According to LDA, Sc4SbS3 (P63/mmc) has a density of states within about 0.4 eV of the Fermi level of 0.496 states/eV per atom.